Computed values

crystal & system & functional & remark & result \\
\hline
NH2- and H-passivated Si(100)-2×1 with one of each per dimer, lined up on opposite sides of the dimer row & reaction N-H* + Sn(NMe2)4 → N-Sn(NMe2)3* + HNMe2 (first ligand exchange), simulation cell of area 1.18 nm² & transition-state theory on HSE06-D3(BJ)//r²SCAN+rVV10 & r2SCAN+rVV10 missed its lab check on barriers & log10 of the rate constant of crossing the barrier in s⁻¹ (from the adsorbed state, 100 °C) 6.5; log10 of the rate constant of crossing the barrier in s⁻¹ (from the adsorbed state, 200 °C) 7.7; log10 of the rate constant of crossing the barrier in s⁻¹ (from the adsorbed state, 300 °C) 8.6; log10 of the rate constant of crossing the barrier in s⁻¹ (from the adsorbed state, 400 °C) 9.1 \\
α-quartz SiO2(10-10) surface with 7.6 vicinal Si-OH groups per nm² & etch step (*O)3Si(OH) + HF(g) + NH3(g) → (*O)2SiF(OH) + *OH + NH3(g) (HF breaking the Si-O back bond, with NH3 as the proton's relay), in-plane cell area of 1.31 nm² & transition-state theory on RPBE//r²SCAN+rVV10 & r2SCAN+rVV10 missed its lab check on barriers; a higher saddle may lie on the way; a proton is already shared or passed in the adsorbed state & log10 of the rate constant of crossing the barrier in s⁻¹ (from the adsorbed state, 25 °C) -24.4; log10 of the rate constant of crossing the barrier in s⁻¹ (from the adsorbed state, 600 °C) 0.4 \\
β-Si3N4(0001) surface with 6.0 NH2/nm² and 6.0 NH/nm² & reaction N-H* + Al(OMe)3 → N-Al(OMe)2* + MeOH (first ligand exchange), simulation cell of area 1.50 nm² & transition-state theory on r²SCAN+rVV10 & this method missed its lab check on barriers; a higher saddle may lie on the way; a lower path may exist & log10 of the rate constant of crossing the barrier in s⁻¹ (from the adsorbed state, 100 °C) -7.1; log10 of the rate constant of crossing the barrier in s⁻¹ (from the adsorbed state, 200 °C) -3.3; log10 of the rate constant of crossing the barrier in s⁻¹ (from the adsorbed state, 300 °C) -0.8; log10 of the rate constant of crossing the barrier in s⁻¹ (from the adsorbed state, 400 °C) 1.0 \\
otherwise bare GaN(10-10) with its in-plane lattice constants changed by +1.5% & reaction CH3* + H* → CH4(g) (recombinative desorption) at two bonded surface atoms (Ga-CH3 and N-H), surface supercell of 1.35 nm² & transition-state theory on RPBE//r²SCAN+rVV10 & r2SCAN+rVV10 missed its lab check on barriers & log10 of the rate constant of crossing the barrier in s⁻¹ (700 °C) 1.8; log10 of the rate constant of crossing the barrier in s⁻¹ (900 °C) 3.8; log10 of the rate constant of crossing the barrier in s⁻¹ (1100 °C) 5.2 \\
hydroxylated hexagonal La2O3(0001), with 10.0 OH per nm² & reaction O-H* + SiH3(NiPr2) → O-SiH3* + HNiPr2 (first ligand exchange), 1.20 nm² cell & transition-state theory on rev-vdW-DF2//r²SCAN+rVV10 & r2SCAN+rVV10 missed its lab check on barriers; a higher saddle may lie on the way & log10 of the rate constant of crossing the barrier in s⁻¹ (from the adsorbed state, 100 °C) 10.8; log10 of the rate constant of crossing the barrier in s⁻¹ (from the adsorbed state, 200 °C) 11.2; log10 of the rate constant of crossing the barrier in s⁻¹ (from the adsorbed state, 300 °C) 11.5; log10 of the rate constant of crossing the barrier in s⁻¹ (from the adsorbed state, 400 °C) 11.7 \\
AlN(10-10), with one NH2 on each top Al and one H on each top N & reaction N-AlMe(OiPr)* + NH2 → N-Al(OiPr)(CH2)* + NH3 (hydrogen abstraction by a radical; following N-H* + AlMe2(OiPr) → N-AlMe(OiPr)* + CH4; the grafted Al is bonded to one N and one NH2 of the surface), 0.93 nm² cell & transition-state theory on HSE06-D3(BJ)//r²SCAN+rVV10 & not checked against measurements & log10 of the rate constant of crossing the barrier in s⁻¹ (from the adsorbed state, 100 °C) 9.5 \\
hydroxylated monoclinic HfO2(-111) surface with terminal and bridging OH densities of 2.3 and 2.3 nm⁻², respectively & reaction O-H* + O-Ga(OH)2* → (O)2Ga(OH)* + H2O (condensation; following O-H* + GaMe3 → O-GaMe2* + CH4 and then O-GaMe2* + H2O → O-GaMe(OH)* + CH4 and then O-GaMe(OH)* + H2O → O-Ga(OH)2* + CH4; the grafted Ga is bonded to one O and one OH of the surface), surface supercell of 1.31 nm² & transition-state theory on rev-vdW-DF2//r²SCAN+rVV10 & not checked against measurements; the products lie above the transition state & log10 of the rate constant of crossing the barrier in s⁻¹ (100 °C) -2.9; log10 of the rate constant of crossing the barrier in s⁻¹ (200 °C) 0.3; log10 of the rate constant of crossing the barrier in s⁻¹ (300 °C) 2.4; log10 of the rate constant of crossing the barrier in s⁻¹ (400 °C) 3.9 \\
Ru(10-10) with 1.1 F per nm² on its terrace & etch step *RuO2F + *F → RuO2F2(g) (the Ru is an adatom, and takes F from the terrace), 0.92 nm² cell & transition-state theory on r²SCAN+rVV10 & not checked against measurements; a higher saddle may lie on the way; r2SCAN+rVV10's magnetism here may be an artefact; the initial surface has a lower form; the products lie above the transition state & log10 of the rate constant of crossing the barrier in s⁻¹ (25 °C) -7.8; log10 of the rate constant of crossing the barrier in s⁻¹ (250 °C) 0.9; log10 of the rate constant of crossing the barrier in s⁻¹ (600 °C) 5.6 \\
clean GaN(10-10) & reaction NH3(g) → NH2* + H* (dissociative adsorption; NH2 goes to the In atom and H to the N atom) at two bonded surface atoms (bare In and bare N), 1.32 nm² cell & transition-state theory on ωB97M-V//r²SCAN+rVV10 & r2SCAN+rVV10 missed its lab check on barriers & log10 of the rate constant of crossing the barrier in s⁻¹ (from the adsorbed state, 700 °C) 9.0; log10 of the rate constant of crossing the barrier in s⁻¹ (from the adsorbed state, 900 °C) 9.7; log10 of the rate constant of crossing the barrier in s⁻¹ (from the adsorbed state, 1100 °C) 10.3 \\
amorphous Ta2O5 surface with an OH density of 4.7 nm⁻² & reaction O-H* + O-TaCl4* → (O)2TaCl3* + HCl (later ligand exchange; following O-H* + TaCl5 → O-TaCl4* + HCl; the grafted Ta is bonded to one O of the surface; one surface proton has also moved), surface supercell of 1.27 nm² & transition-state theory on HSE06-D3(BJ)//r²SCAN+rVV10 & r2SCAN+rVV10 missed its lab check on barriers; may be largely strain; one patch of a glass that a learned potential made & log10 of the rate constant of crossing the barrier in s⁻¹ (100 °C) 2.4; log10 of the rate constant of crossing the barrier in s⁻¹ (200 °C) 4.5; log10 of the rate constant of crossing the barrier in s⁻¹ (300 °C) 5.9; log10 of the rate constant of crossing the barrier in s⁻¹ (400 °C) 6.8 \\
hydroxylated bixbyite In2O3(111), with 3.4 bridging OH per nm² & reaction O-H* + InCl3 → O-InCl2* + HCl (first ligand exchange), 1.78 nm² cell & transition-state theory on rev-vdW-DF2//r²SCAN+rVV10 & r2SCAN+rVV10 missed its lab check on barriers; a barrierless path may exist; a higher saddle may lie on the way; the products lie above the transition state; the saddle may be that of another motion & log10 of the rate constant of crossing the barrier in s⁻¹ (from the adsorbed state, 100 °C) -6.5; log10 of the rate constant of crossing the barrier in s⁻¹ (from the adsorbed state, 200 °C) -2.3; log10 of the rate constant of crossing the barrier in s⁻¹ (from the adsorbed state, 300 °C) 0.5; log10 of the rate constant of crossing the barrier in s⁻¹ (from the adsorbed state, 400 °C) 2.4 \\
GaAs(110) clean surface & reaction MeOH → OMe* + H* (dissociative adsorption), surface supercell of 1.35 nm² & transition-state theory on HSE06-D3(BJ)//r²SCAN+rVV10 & r2SCAN+rVV10 missed its lab check on barriers & log10 of the rate constant of crossing the barrier in s⁻¹ (from the adsorbed state, 400 °C) 1.8 \\